First-principles data

- tetragonal hafnium oxide, As_O, chemical potentials referenced to the elemental phases: HSE06 (remark: not checked against measurements) formation energy with Fermi level at valence band top (charge +5) -7.96 eV, formation energy with Fermi level at valence band top (charge +1) 5.79 eV, formation energy with Fermi level at valence band top (charge -1) 13.03 eV
- wurtzite gallium nitride (P6_3mc), P_N, direction-averaged value for charge-neutral defects: PBEsol (partly with r²SCAN force constants) + T-matrix and Boltzmann transport (remark: the same calculation in r2SCAN missed its lab check) lattice thermal conductivity at 300 K (1e17 defects/cm³) 224 W/(m K), lattice thermal conductivity at 300 K (1e18 defects/cm³) 223 W/(m K), lattice thermal conductivity at 300 K (1e19 defects/cm³) 210 W/(m K), lattice thermal conductivity at 300 K (1e20 defects/cm³) 151 W/(m K), lattice thermal conductivity at 300 K (1e21 defects/cm³) 72.2 W/(m K)
- Ru adatom on free-standing graphene with a tetravacancy (one C and its three nearest neighbours removed), at its final position after adsorption: r²SCAN+rVV10 (remark: this method missed its lab check) distance from the sheet's mid-plane 0.00 Å
- graphite(0001), one impact of a neutral 14 eV Ar atom, incident at 60° from the normal, on a line that passes 1.80 Å from C at the top and 0.95 Å from C at the top, slab at 0 K, depths below the host's highest atom, negative above it: r²SCAN molecular dynamics (remark: one trajectory, not a mean) gain in potential energy (at 49.2 fs) 2.98 eV, gain in potential energy (at 51.1 fs) 3.03 eV, gain in potential energy (at 70.2 fs) 2.60 eV, gain in potential energy (at 89.4 fs) 2.30 eV, gain in potential energy (at 108.4 fs) 2.54 eV, gain in potential energy (at 127.5 fs) 2.30 eV
- the reaction Mo(PF3)6(g) + 9 CH3OH(g) → Mo(s) + 9 CO(g) + 6 PH3(g) + 18 HF(g): optB88-vdW//rev-vdW-DF2 (remark: this method missed its lab check, putting depositions too far uphill) electronic reaction energy 25.73 eV, reaction free energy with each gas at 1 bar (200 °C) 6.74 eV, reaction free energy with each gas at 1 bar (300 °C) 3.38 eV, reaction free energy with each gas at 1 bar (400 °C) 0.02 eV
- PdBi (P21/c), r2SCAN structure, axes a < c < b: LAK + Boltzmann transport with a constant mean free path (remark: the same calculation in r2SCAN missed its lab check) ordinary weak-field Hall coefficient at 295 K (negative if electron-like) (averaged over directions) 0.398 ×10⁻¹⁰ m³/C
- gas-phase reaction e + TeO2F → TeOF + O⁺ + 2e: CCSD(T)//ωB97X-D3(BJ) (remark: not checked against measurements) thermochemical threshold energy at 0 K 16.02 eV
- aqueous cleavage of the Si-O bond of SiF3-OGe(OH)3 (a cluster model of SiGe's oxide) by water (helped by H3PO4), associative pathway, 3 additional explicit waters, etchant concentration 1 mol/L: ωB97M-V/C-PCM//B3LYP-D4 (remark: this method missed its lab check; in ωB97M-V/SMD it lies below a neighboring minimum, so is no barrier from that side) Gibbs energy of the fifth transition state relative to the separated reactants (H transfer, 25 °C) 45.5 kJ/mol, Gibbs energy of the sixth transition state relative to the separated reactants (Si-O breaks, 25 °C) 32.7 kJ/mol
- In4Pd2Y5 (Pbam), r2SCAN-optimized geometry with lattice parameters c < a < b: PBEsol ballistic conductance per area (across the (111) plane) 0.392 ×10¹⁵ S/m²
- the reactant complex of the gas-phase ligand exchange MoO2I2 + AlH3 → MoH(O)2I + AlH2I, singlet: ωB97X-D3(BJ) Mo-I distance (bond that the reaction breaks) 2.57 Å, Mo-I Mayer bond order (bond that the reaction breaks) 1.23, Al-H distance (bond that the reaction breaks) 1.68 Å, Al-H Mayer bond order (bond that the reaction breaks) 0.55, Mo-H distance (bond that the reaction forms) 2.08 Å, Mo-H Mayer bond order (bond that the reaction forms) 0.36
- reaction Ru(C6H6)(chd)* → Ru(cyclo[CH2CHCHCHCHCH])(C6H6)* + H* on Ru(0001) precovered with 3.8 NH per nm², 1.59 nm² cell, chd: 1,3-cyclohexadiene: RPBE//rev-vdW-DF2 energy of the transition state less that on the clean surface, both relative to the gas 0.47 eV
- gas-phase ion-pair formation e⁻ + [Al(NMe2)3]2 → Al(NMe2)3⁺ + Al(NMe2)3⁻ + e⁻: r²SCAN-D4//ωB97X-D3(BJ) (remark: not checked against measurements) thermochemical threshold energy at 0 K 9.21 eV